crystal & symmetry & case & method & remark & result \\
\hline
amorphous In-Ga oxide (In:Ga = 2:1) & - & H atom (neighbours Ga at 1.61 Å (which has 3 O), In at 2.09 Å (5 O); nearest O at 2.52 and 2.66 Å) at an O vacancy holding one H (charge +1; as H on metal; the missing O was bonded to 2 In and 1 Ga; nearest metals Ga at 1.9 Å, In at 2.3 Å, In at 2.6 Å, In at 3.2 Å and In at 3.4 Å) & r²SCAN & such values missed their lab check, which had only other elements; a learned potential made the glass & C_Q(²H) 0.072 MHz; asymmetry parameter of the nuclear quadrupole interaction 0.23 \\
Al & Fm-3m & randomly placed W atoms on Al sites, 2.9 per 100 lattice sites & PBEsol & - & RMS atomic displacement from lattice sites 0.06 Å; maximum principal strain of any cell against the equal-volume ideal crystal, uncertainty up to 2 percentage points 0.5 % \\
baddeleyite-type HfO$_{2}$ & - & lutetium–sulfur complex ($\mathrm{Lu_{Hf}}$–$\mathrm{S_{O}}$), charge +3, on the O site with 3 Hf at 2.04 to 2.14 Å, atom: S with 2 O at 1.58 to 1.61 Å, 3 Hf at 2.44 to 3.08 Å and 1 Lu at 2.79 Å, part of the defect & r²SCAN & - & S Bader charge q (ground state) 1.14 e \\
C6H8 (1,3-cyclohexadiene) adlayer on Ir(100) & - & 1.86 nm² cell, chd: 1,3-cyclohexadiene & r2SCAN+rVV10//rev-vdW-DF2 & not checked against measurements; a forced packing, past saturation & mean adsorption energy per adsorbate at 3.2 per nm² (negative values mean binding) -2.55 eV; mean adsorption energy per adsorbate at 4.3 per nm² (negative values mean binding) -1.62 eV \\
hexagonal La2O3 & P-3m1 & Ge on La's site next to interstitial H, charge +2, C1 symmetry, local vibrational mode: the 3rd highest of 3 found about its light atoms, a bend or wag of H across its bond to O & r²SCAN & - & proportion of the vibrational mode's kinetic energy localised on the hydrogen of the defect 0.67; kinetic energy distribution (KED) fraction for one oxygen atom in the vicinity of the defect 0.20; kinetic energy distribution (KED) fraction for one germanium atom in the vicinity of the defect 0.04; fractional contribution to the kinetic energy of the mode from one oxygen atom located 0.97 Å from the defect hydrogen 0.02; angle of the mode eigenvector to the crystallographic c axis at the defect's hydrogen atom 74 deg \\
α-cristobalite SiO$_{2}$(101) slab with 4.9 single Si–OH groups per square nanometer of surface & - & reaction O-SiH(NMe2)2* + NH3 → O-Si(NH2)(NMe2)2* + H2 (co-reactant's ligand exchange; following O-H* + SiH(NMe2)3 → O-SiH(NMe2)2* + HNMe2; the grafted Si is bonded to one O of the surface), in-plane supercell area of 1.63 nm² & HSE06-D3(BJ)//r2SCAN+rVV10 & not checked against measurements; includes a rearrangement after desorption & energy required to desorb the gaseous product -0.42 eV \\
the gas-phase protolysis HfCl4 + HN(CH3)2 → Hf(N(CH3)2)Cl3 + HCl & - & - & transition-state theory with Eckart tunneling on r2SCAN-D4//ωB97X-D3(BJ) & the same calculation in ωB97M-V missed its lab check on rates & log10 of the high-pressure-limit rate constant (cm³ molecule⁻¹ s⁻¹) at 100 °C -21.4; log10 of the high-pressure-limit rate constant (cm³ molecule⁻¹ s⁻¹) at 200 °C -19.7; log10 of the high-pressure-limit rate constant (cm³ molecule⁻¹ s⁻¹) at 300 °C -18.6; log10 of the high-pressure-limit rate constant (cm³ molecule⁻¹ s⁻¹) at 400 °C -17.8 \\
gaseous Se(NH2) & - & name: amidoselenium & binary-encounter-Bethe (BEB) theory on Hartree-Fock orbitals with an ωB97M-V threshold & not checked against measurements; its ionization threshold is unsure & 10 eV total electron ionisation (EI) cross-section 0.343 Å² \\
aqueous conversion of [Mn(C2H7NO)(OH)(H2O)3]⁺ (octahedral, sextet, ligand bound by 1 alcohol OH and 1 amine N, protonated at coordinated alcohol O) to [Mn(C2H7NO)(OH)(H2O)2]⁺ (trigonal bipyramidal, sextet, ligand bound by 1 alcohol OH and 1 amine N, protonated at coordinated alcohol O) & - & balanced by liquid water; ligand, in any protonation state: ethanolamine & ωB97M-V/SMD//B3LYP-D4 with no outer waters & not checked against measurements & standard Gibbs free energy change at 25 °C -0.6 kJ mol⁻¹ \\
Al(CH3CH(CH2)CH3)2Cl adsorbed on Al/Ru-terminated RuAl(110) & - & - & optB88-vdW//rev-vdW-DF2 & the same calculation in rev-vdW-DF2 missed its lab check on binding energies & adsorption free energy in the harmonic approximation at 200 °C and 10 Pa -1.10 eV; adsorption free energy in the harmonic approximation at 300 °C and 10 Pa -0.78 eV; adsorption free energy in the harmonic approximation at 400 °C and 10 Pa -0.46 eV \\
Sn replacing In near the interface of an amorphous Al$_{2}$O$_{3}$ layer on amorphous In$_{3}$GaZn$_{2}$O$_{8}$ & - & at a depth of 0.0 Å in amorphous Al$_{2}$O$_{3}$ from interface 1, 5-fold coordinated by O & r²SCAN & one site in one model; shallow levels aren't counted & thermodynamically stable charge state for all Fermi levels in the gap of amorphous In$_{3}$GaZn$_{2}$O$_{8}$ 1 e \\
splitting of CH$_{3}$NH* into CH$_{3}$* and NH* on the NiAl(100) surface with aluminum as the outermost layer & - & - & optB88-vdW//rev-vdW-DF2 & not checked against measurements & ΔE$_{rxn}$ (species adsorbed separately) -0.52 eV \\
bare Cu(111) & - & reaction Pt(MeCp)Me3 → Pt(MeCp)Me2* + Me* (dissociative adsorption), 0.88 nm² cell & RPBE//r2SCAN+rVV10 & not checked against measurements; other bonds change too & reaction energy with the separated reactants as the zero of energy, to the product 0.99 eV \\
RhSi & Pnma & Os migration by the vacancy mechanism, on Rh's site, paired with a vacancy of Rh, axes b < a < c & optB86b-vdW on r2SCAN geometries & not checked against measurements & vacancy–solute binding energy, positive for attraction 0.20 eV \\
an adatom of Sn on free-standing monolayer 1T-PtSe2 & - & - & r2SCAN+rVV10 & - & stable charge state at midgap Fermi level 0.00 e \\
aqueous Si-Si bond oxidation reaction Si(SiH$_{3}$)(OH)$_{2}$-SiH$_{3}$ + HOCl (cluster model of silicon) & - & single-step oxidation in 1 M etchant, 3 extra water molecules treated explicitly & PBE0-D3(BJ)/SMD//B3LYP-D4 & this method missed its lab check & free energy of the pre-reaction complex with respect to the isolated reactants at 25 °C 17.6 kJ mol⁻¹; Gibbs energy of the transition state relative to the separated reactants (2 Si-O bonds form, Si-Si breaks, O-Cl breaks and 2 H transfers, 25 °C) 67.3 kJ/mol; product-complex free energy at 25 °C, referenced to the free reactants -449.1 kJ mol⁻¹ \\
indium phosphide (InP) & - & cadmium–phosphorus complex ($\mathrm{Cd_{In}}$–$\mathrm{P_{In}}$), charge -1, atom: Cd with 4 P at 2.53 to 2.63 Å, part of the defect & r2SCAN ΔSCF & such values missed their lab check, which had only other elements; one k-point can split like atoms by about 0.3 eV & Cd 3d core-level shift with respect to Cd_In in the -1 charge state 0.17 eV; initial-state component of the Cd 3d XPS chemical shift, referenced to cadmium substituting for indium in the -1 charge state 0.17 eV; final-state contribution to the Cd 3d core-level shift relative to Cd on the In site in charge state -1 0.00 eV \\
hydroxylated α-Al2O3(1-102), with 4.1 terminal OH and 4.1 bridging OH per nm², after adsorbing 3.3 HF per nm² & - & reaction HF(g) → HF(surface, split or whole), surface area of 1.22 nm² per cell & RPBE//r2SCAN+rVV10 & not checked against measurements; the starting surface has a lower form & mean reaction energy between zero coverage and this coverage -1.70 eV; avg. reaction energy, initial coverage 1.6 nm⁻², final coverage as stated -1.59 eV \\
zinc-blende-type Al$_{0.75}$Sc$_{0.25}$N alloyed with Zn and Ti at cation fractions of 8.33% and 8.33%, respectively & - & stress-free, Al$_{28}$Sc$_{12}$Ti$_{4}$Zn$_{4}$N$_{48}$ SQS supercell, one configuration & HSE06 on r2SCAN+rVV10 geometries & not checked against measurements & energy above the wurtzite phase 102.8 meV per formula unit \\
galena (PbS) & Fm-3m & Hf on Pb's site, with the pure elements as reservoirs & r2SCAN+rVV10 with HSE06 band edges & not checked against measurements & ΔH$_{f}$ (E$_{F}$ = E$_{VBM}$ + E$_{g}$/2) -2.98 eV; most stable charge state with the Fermi level at midgap 2 e \\
Ru & P63/mmc & Mn-Mn pair (Mn on Ru's site), 96-site supercell, 3.78 Å apart, on lattice sites 3.79 Å apart, sharing 4 host neighbours, parallel moments & PBEsol on rescaled r2SCAN geometries & the same calculation in r2SCAN missed its lab check on indium's pairs in Cu and Ag; the functionals find different magnetic states & binding energy (positive for attraction) 0.002 eV \\
gaseous NbF4(OtBu) & - & name: (tert-butoxo)tetrafluoroniobium & ωB97X-D3(BJ) & - & E$_{ZPE}$ 3.693 eV \\
homogeneous gas reaction in which Pt(CH$_{2}$CHCH$_{2}$)$_{2}$ and BH$_{3}$ swap ligands to yield PtH(CH$_{2}$CHCH$_{2}$) and BH$_{2}$CH$_{2}$CHCH$_{2}$ & - & - & PBE0-D3(BJ)//ωB97X-D3(BJ) & not checked against measurements & enthalpy of the singlet transition state for step 1 of 2 relative to the separated reactants at 298 K -5.4 kJ mol⁻¹ \\
amorphous SiO$_{2}$ film with TiN(001) top and bottom electrodes and 1.7 × 10¹⁴ cm⁻² of extra oxygen & - & O atom (bonded to 1 Si at 1.61 Å and 1 Ti at 1.89 Å with an angle of 116°; 4.2 Å from the defect's centre; 1.9 Å into the amorphous SiO2 from the electrode's outer plane) at La on Si's site (2.9 Å into the amorphous SiO2 from the electrode's outer plane) in a stack & r2SCAN ΔSCF & atoms' shifts narrowly missed their lab check; one small model of the interface; atoms move off their sites; the oxide's binding energies are probably too high & Fermi-level-referenced O 1s binding energy (calibrated with one measured line) 530.15 eV \\